First-principles data

Q: What does GGA-PBE give for Ba<sub>2</sub>PbSnO<sub>6</sub> in #87 (under 6 GPa pressure)?
A: The hole conductivity effective mass (directional harmonic mean) is 1.500 m_0.

Q: What does GGA-PBE give for rutile SnO2 in P42/mnm (at 12 GPa)?
A: The hole conductivity effective mass (directional harmonic mean) is 1.440 m_0.

Q: What does GGA-PBEsol give for ordered ZnS<sub>0.5</sub>Te<sub>0.5</sub> in #8?
A: The hole conductivity effective mass (directional harmonic mean) is 0.247 m_0.

Q: What does GGA-PBEsol give for sodium magnesium fluoride in #221 (remark: doubtful)?
A: The hole conductivity effective mass (directional harmonic mean) is 2.610 m_0.

Task: estimate the GGA-PBE result for ordered Cd<sub>0.25</sub>Zn<sub>0.75</sub>Te in #8 (under 12 GPa pressure).
Answer: hole conductivity effective mass (directional harmonic mean) 0.213 m_0

Task: estimate the PBE+D3 result for PbSi<sub>4</sub>C<sub>7</sub> in #174 (remark: doubtful: the gap is so narrow that the bands may be inverted).
Answer: hole conductivity effective mass (directional harmonic mean) 0.106 m_0

Q: What does GGA-PBEsol give for silicon pyrophosphate in #176 (+1% (0001) biaxial strain) (remark: doubtful)?
A: The hole conductivity effective mass (directional harmonic mean) is 1.855 m_0.

Task: estimate the GGA-PBE result for CsAu3Se2 in P-3m1.
Answer: hole conductivity effective mass (directional harmonic mean) 0.646 m_0

Q: What does r²SCAN give for Ca3SiS in P3m1 (remark: doubtful)?
A: The hole conductivity effective mass (directional harmonic mean) is 0.817 m_0.

Task: estimate the PBE+D3(BJ) result for AlB<sub>3</sub>N<sub>4</sub> in #44 (under 1.5 GPa pressure) (remark: doubtful).
Answer: hole conductivity effective mass (directional harmonic mean) 1.113 m_0

Q: What does GGA-PBEsol give for ordered Hg<sub>0.5</sub>Zn<sub>0.5</sub>S in #156?
A: The hole conductivity effective mass (directional harmonic mean) is 0.171 m_0, the Voigt–Reuss–Hill shear modulus is 22.24 GPa, the Young's modulus (Voigt–Reuss–Hill average) is 60.02 GPa, the elastic stiffness c11 is 91.00 GPa and the elastic stiffness c12 is 51.01 GPa.

Q: What does GFN1-xTB (tight binding) give for GeSi<sub>2</sub> in #156?
A: The hole conductivity effective mass (directional harmonic mean) is 0.247 m_0.